Calculated properties

* L10 CoNi (space group P4/mmm), (110) surface, 5.1 Å film: WC (remark: doubtful: it includes the strain energy of another functional's geometry) E_surf 3.09 J m⁻²
* Cu6Al intermetallic (space group R-3m), (11-20) surface, 3.9 Å film: r²SCAN E_surf 1.67 J m⁻²